DFT results

Compound & Space group & Case & Theory & Remark & Result \\
\hline
BaRhIrSn2 & I-4m2 & Sr substituting for Ba, 1 in 5 & DFT-PBEsol & - & electronic density of states near the Fermi level (within about 0.4 eV) 0.451 states/eV per atom \\
TiWAg3Al3 & Pmmm & - & hybrid DFT (HSE06) & - & theoretical bandgap 0.00 eV \\
Ca3Au4Zn2In2 & P-3m1 & - & SG4 & - & electronic density of states near the Fermi level (within about 0.4 eV) 0.476 states/eV per atom \\
monoclinic AlMo4W & C2/m, monoclinic & - & DFT (LDA) & - & electronic density of states near the Fermi level (within about 0.4 eV) 0.597 states/eV per atom \\
Nb2C & P-3m1 & Ga substituting for Nb, 1 in 18 & BLYP & - & electronic density of states near the Fermi level (within about 0.4 eV) 0.495 states/eV per atom \\
GeI2 & P63mc & sheet, 4 layers & rVV10 & - & effective mass of electrons 0.22 m_0 \\
tetragonal C4FeHgN4S4 & I-4, tetragonal & - & DFT (r2SCAN) & - & a-axis length 11.25 Å; unit-cell parameter c 4.467 Å \\
orthorhombic Au4Si & C222_1, orthorhombic & (001) face, 7.8 Å thin film & DFT (LDA) & - & E_vac − EF 5.21 eV \\
tetragonal Al2SiZr & I4/mmm, tetragonal & - & DFT-PBEsol & without LO-TO splitting & highest-frequency Γ mode without LO–TO splitting 338 cm-1 \\
rhombohedral Pt3Te2 & R32, rhombohedral & (10-11) face, 14.1 Å thin film & DFT (r2SCAN) & - & theoretical bandgap 0.00 eV \\
tetragonal CaNiSb2 & P4/nmm, tetragonal & neutral antimony antisite on the nickel site, 32 atoms/cell & r²SCAN+rVV10 & - & electronic density of states near the Fermi level (within about 0.4 eV) 0.476 states/eV per atom \\
braggite PdPt3S4 & - & - & hybrid DFT (HSE06) & - & theoretical width of the largest electronic gap close to EF 1.220 eV; theoretical electronic gap between occupied and empty levels 1.220 eV \\